Crystal & Space group & Functional & Bulk modulus [GPa] \\
\hline
ordered Li$_{2}$Se$_{0.25}$S$_{0.75}$ & Pm$\bar{3}$m & MACE-MPA-0 (machine-learned potential) & 36 \\
GaInCu$_{2}$O$_{4}$ & P$\bar{3}$m1 & DFT (PBEsol) & 151 \\
Al2AsSb & R3m & PET-OMat-S+D3(BJ) (machine-learned potential) & 61 \\
Cu3Au-type Cu$_{3}$Pt & - & r2SCAN meta-GGA & 190 \\